Computed values

near-interfacial oxygen vacancy in the Al₂O₃/GaN(0001) system, a-Al₂O₃/GaN(0001) (Ga face) interface 1, site in the a-Al₂O₃ 0.8 Å from the interface, 2 Al + 1 Ga neighbours by r2SCAN meta-GGA (remark: one site in one model; a metastable level in HSE06; a lower structure may be missing; the same calculation in HSE06 missed its lab check) -> +2/+1 trap level above the GaN valence band edge 1.62 eV